Calculated properties

Compound & Space group & Theory & Result \\
\hline
RbK3Zn2Pb2 & Pm & DFT (r2SCAN) & electron effective mass along b 0.44 m_e; conduction-band effective mass at 10° from [10$\bar{1}$] 0.62 m_e; conduction-band effective mass at 13° from [101] 1.4 m_e \\
Pd$_2$Au$_8$Zn & C2/m & DFT (r2SCAN) & N_4d(E$_F$) of Pd in states/(eV·Pd atom) 0.38; N_5d(E$_F$) of Au in states/(eV·Au atom) 0.092; N_3d(E$_F$) of Zn in states/(eV·Zn atom) 0.005 \\
Tl$_3$ZrF$_7$ & R3m & DFT (r2SCAN) & B/G 3.28; longitudinal elastic wave velocity (v$_l$) 2.58 km s⁻¹; transverse speed of sound 1.20 km s⁻¹; Debye velocity 1.35 km s⁻¹; Debye temperature 151 K; κ$_L$,min 0.39 W/(m K) \\
UO2(H2AsO4)2·H2O & C2/c & r²SCAN+rVV10 & As 4s orbital occupancy per atom 0.6; occupied As 4s band center relative to the valence band maximum -8.90 eV; As 4p orbital occupancy per atom 1.2; occupied As 4p band center relative to the valence band maximum -4.81 eV; O 2p orbital occupancy per atom 4.8; occupied O 2p band center relative to the valence band maximum -2.48 eV \\